Computed values

We ran GGA-PBE on the sodium lithium tantalum oxide NaLiTaO₂ (Cm) and found that its density of states within about 0.4 eV of the Fermi level is 0.277 states/eV per atom.

We ran GGA-PBE on a sheet of ZrSnS4 (-1% biaxial strain in its plane) and found that its mean distance to the nearest neighbour is 2.566 Å, its height between the outermost atoms is 2.966 Å, its shortest distance from S to its first shell of neighbours is 2.561 Å and its longest distance from S to its first shell of neighbours is 2.644 Å.

We ran GGA-PBEsol on the iron silver gallium silicide Fe₂Ag₄GaSi (R3̄m) and found that its net magnetic moment is 0.77 μB per atom.

We ran r2SCAN+D3(BJ) on the gallium aluminum nitride Ga₂AlN₃ (R3) and found that its mean electronic relative permittivity is 5.061.

When MoSeS (molybdenum sulfide selenide) (P3̄m1) is calculated with TASK, the computed smallest direct gap is 0.753 eV.

We ran GFN1-xTB (tight binding) on rock-salt titanium mononitride (Fm3̄m) (-0.8% uniaxial strain along [111]) and found that its energy relative to the unstrained cell is 0.439 meV/atom and its uniaxial stress, positive in tension is -2.187 GPa.

When TaNbC2 (Cm) is calculated with PET-MAD-S 1.6 (machine-learned potential), the volume is 11.2 Å³ per atom.

We ran rev-vdW-DF2 on a two-dimensional structure of GeSb₂Se₄ (-1% biaxial strain in its plane) and found that its energy relative to the unstrained cell is 1.745 meV/atom and its mean in-plane stress, positive in tension is -1.225 N/m.